Computed values

G0W0@ωB97X-D3(BJ)//ωB97X-D3(BJ) predicts that gaseous InMe2(StBu) (name: (tert-butanethiolato)dimethylindium) (remark: not checked against measurements) has a vertical ionization energy from occupied level 2 (counted from the HOMO, degenerate levels as one) of 9.1 eV, a vertical ionization energy from occupied level 3 (counted from the HOMO, degenerate levels as one) of 9.5 eV, a vertical ionization energy from occupied level 4 (counted from the HOMO, degenerate levels as one) of 10.9 eV, a vertical ionization energy from occupied level 5 (counted from the HOMO, degenerate levels as one) of 12.0 eV, a vertical ionization energy from occupied level 6 (counted from the HOMO, degenerate levels as one) of 12.8 eV and a vertical ionization energy from occupied level 7 (counted from the HOMO, degenerate levels as one) of 13.1 eV.
G0W0@ωB97X-D3(BJ)//ωB97X-D3(BJ) predicts that gaseous GaH2Et (name: ethyldihydridogallium) (remark: not checked against measurements) has a vertical ionization energy from occupied level 2 (counted from the HOMO, degenerate levels as one) of 10.9 eV, a vertical ionization energy from occupied level 3 (counted from the HOMO, degenerate levels as one) of 12.7 eV, a vertical ionization energy from occupied level 4 (counted from the HOMO, degenerate levels as one) of 13.1 eV, a vertical ionization energy from occupied level 5 (counted from the HOMO, degenerate levels as one) of 14.2 eV, a vertical ionization energy from occupied level 6 (counted from the HOMO, degenerate levels as one) of 15.3 eV and a vertical ionization energy from occupied level 7 (counted from the HOMO, degenerate levels as one) of 15.4 eV.
G0W0@ωB97X-D3(BJ)//ωB97X-D3(BJ) gives gaseous Mg(NH2)2 (name: diamidomagnesium) (remark: not checked against measurements) a vertical ionization energy from occupied level 2 (counted from the HOMO, degenerate levels as one) of 12.0 eV, a vertical ionization energy from occupied level 3 (counted from the HOMO, degenerate levels as one) of 12.9 eV, a vertical ionization energy from occupied level 4 (counted from the HOMO, degenerate levels as one) of 15.3 eV and a vertical ionization energy from occupied level 5 (counted from the HOMO, degenerate levels as one) of 25.0 eV.